{"compound": "VB2O4(010)", "space_group": "C2/c", "system": "outermost layer VO2, subsurface 2 B, from the bulk band edges", "method": "r²SCAN+U", "valence band maximum below the vacuum level [eV]": 4.63}
{"compound": "Ba7FeB6O18(001)", "space_group": "P-1", "system": "outermost layer BO, subsurface BaO2, from the bulk band edges", "method": "HSE06", "valence band maximum below the vacuum level [eV]": 6.49}
{"compound": "triclinic calcium arsenate fluoride apatite(100)", "system": "outermost layer half a plane of Ca, subsurface O, from the bulk band edges", "method": "HSE06", "valence band maximum below the vacuum level [eV]": 7.63}
{"compound": "Sr6SnO8 (strontium tin oxide)", "space_group": "Fm-3m", "system": "(100) surface, outermost layer O, subsurface Sr4O2, from the bulk band edges", "method": "HSE06", "valence band maximum below the vacuum level [eV]": 4.82}
{"compound": "ordered ZnSnSb0.5As1.5(100)", "space_group": "C2", "system": "outermost layer half a plane of As, subsurface ZnSn, from the bulk band edges", "method": "HSE06", "valence band maximum below the vacuum level [eV]": 5.02}
{"compound": "ZnBa2SbP(100)", "space_group": "P2_1/m", "system": "outermost layer P, subsurface Ba, from the bulk band edges", "method": "HSE06", "valence band maximum below the vacuum level [eV]": 3.21}
{"compound": "ordered Hf0.5Ti0.5O2(010)", "space_group": "P2/c", "system": "outermost layer 2 O, subsurface Hf, from the bulk band edges", "method": "HSE06", "valence band maximum below the vacuum level [eV]": 9.09}
{"compound": "Sr3ZnPtO6", "space_group": "R-3c", "system": "(01-12) surface, ending in O over Sr, from the bulk band edges", "method": "HSE06", "valence band maximum below the vacuum level [eV]": 5.91}
{"compound": "MgBeSi2P4", "space_group": "I-4", "system": "(100) surface, ending in 2 P over MgBeSi2, from the bulk band edges", "method": "HSE06", "valence band maximum below the vacuum level [eV]": 5.85}
{"compound": "Ag3NbSe2S2", "space_group": "Cmm2", "system": "(111) surface, ending in AgSe (out of Ag2Se) over AgNbSeS, from the bulk band edges", "method": "HSE06", "valence band maximum below the vacuum level [eV]": 5.29}
{"compound": "trirutile magnesium antimonate(100)", "system": "outermost layer 3 O, subsurface MgSb2, from the bulk band edges", "method": "r2SCAN", "valence band maximum below the vacuum level [eV]": 8.60}
{"compound": "CaSnAs2O8(11-2)", "space_group": "C2/m", "system": "outermost layer O, subsurface O, from the bulk band edges", "method": "HSE06", "valence band maximum below the vacuum level [eV]": 8.72}
{"compound": "C10H12FeN6O2PdS4(110)", "space_group": "P-1", "system": "outermost layer H, subsurface C, H, HN, C, half a plane of H, C, H, C, HN and C, from the bulk band edges", "method": "HSE06", "valence band maximum below the vacuum level [eV]": 4.73}
{"compound": "ordered Cd0.5Zn0.5Te0.5Se0.5(01-18)", "space_group": "R3m", "system": "outermost layer ZnTe, subsurface CdSe, from the bulk band edges", "method": "HSE06", "valence band maximum below the vacuum level [eV]": 5.75}
{"compound": "MgBeTe2 (magnesium beryllium telluride)", "space_group": "I-42d", "system": "(101) surface, outermost layer half a plane of Te, subsurface Be, from the bulk band edges", "method": "HSE06", "valence band maximum below the vacuum level [eV]": 6.60}
{"compound": "CaSn4Te5 (calcium tin telluride)", "space_group": "I4/mmm", "system": "(112) surface, outermost layer half a plane of CaTe, subsurface SnTe, from the bulk band edges", "method": "r²SCAN+rVV10", "valence band maximum below the vacuum level [eV]": 3.91}
{"compound": "GdY15O24 (gadolinium yttrium oxide)", "space_group": "C2", "system": "(110) surface, outermost layer YO2, subsurface Y2O2, YO2 and Y, from the bulk band edges", "method": "HSE06", "valence band maximum below the vacuum level [eV]": 5.92}
{"compound": "Pb3ZrTi2O9 (lead zirconium titanium oxide)", "space_group": "Pmm2", "system": "(110) surface, outermost layer half a plane of O, subsurface PbTiO, 2 O and PbZrO, from the bulk band edges", "method": "r2SCAN", "valence band maximum below the vacuum level [eV]": 6.13}
{"compound": "Ca3InP3 (calcium indium phosphide)", "space_group": "Pnma", "system": "(001) surface, outermost layer Ca, subsurface Ca and P, from the bulk band edges", "method": "HSE06", "valence band maximum below the vacuum level [eV]": 3.00}
{"compound": "BiAlS3 (bismuth aluminum sulfide)", "space_group": "P2_1/c", "system": "(001) surface, outermost layer S, subsurface Al, from the bulk band edges", "method": "r²SCAN+rVV10", "valence band maximum below the vacuum level [eV]": 6.13}
{"compound": "Ba2CoWO6", "space_group": "Fm-3m", "system": "(100) surface, ending in half a plane of Ba over O, from the bulk band edges", "method": "r²SCAN+U", "valence band maximum below the vacuum level [eV]": 3.50}
{"compound": "Sc3SbO7(110)", "space_group": "C222_1", "system": "outermost layer half a plane of O, subsurface 2 O, O, Sc2Sb2, O, 2 O, 2 O and O, from the bulk band edges", "method": "HSE06", "valence band maximum below the vacuum level [eV]": 7.78}
{"compound": "SnB4S7(100)", "space_group": "Pmn2_1", "system": "outermost layer half a plane of SnS, subsurface BS2, from the bulk band edges", "method": "HSE06", "valence band maximum below the vacuum level [eV]": 5.80}
{"compound": "Ba2CaIn2P4 (barium calcium indium phosphide)", "space_group": "C2/m", "system": "(100) surface, outermost layer P, subsurface In, from the bulk band edges", "method": "r²SCAN+rVV10", "valence band maximum below the vacuum level [eV]": 4.83}
{"compound": "SnSe5", "space_group": "C2/m", "system": "(001) surface, ending in Se over Se and Se, from the bulk band edges", "method": "r²SCAN+rVV10", "valence band maximum below the vacuum level [eV]": 5.65}
{"compound": "pinchite (Hg5O4Cl2)", "system": "(010) surface, outermost layer Hg, subsurface HgO2, from the bulk band edges", "method": "HSE06", "valence band maximum below the vacuum level [eV]": 6.67}
{"compound": "PdAu2F8", "space_group": "P21/c", "system": "(11-1) surface, ending in half a plane of F over F (out of AuF), Au (out of AuF), half a plane of F and F, from the bulk band edges", "method": "r2SCAN", "valence band maximum below the vacuum level [eV]": 8.71}
{"compound": "FeMgCuLaO6(010)", "space_group": "Pc", "system": "outermost layer 2 O, subsurface MgO, from the bulk band edges", "method": "HSE06", "valence band maximum below the vacuum level [eV]": 7.62}
{"compound": "BaCa(BO3)F", "space_group": "Cm", "system": "(010) surface, ending in O over CaF, from the bulk band edges", "method": "HSE06", "valence band maximum below the vacuum level [eV]": 6.62}
{"compound": "zinc-blende cadmium sulfide(110)", "space_group": "F-43m", "system": "outermost layer CdS, subsurface CdS, from the bulk band edges", "method": "HSE06", "valence band maximum below the vacuum level [eV]": 6.64, "experiment": "CdS (phase not stated): ionisation energy = 6.7 eV (single crystal, (110) face, 1x1 surface)"}
{"compound": "Ba2CuWO6 (barium copper tungsten oxide)", "space_group": "I4/mmm", "system": "(112) surface, outermost layer half a plane of O, subsurface O and Ba2CuWO2, from the bulk band edges", "method": "r2SCAN", "valence band maximum below the vacuum level [eV]": 5.97}
{"compound": "pyroxene-type GaBiO3(001)", "system": "outermost layer half a plane of O, subsurface Ga, from the bulk band edges", "method": "r2SCAN", "valence band maximum below the vacuum level [eV]": 6.58}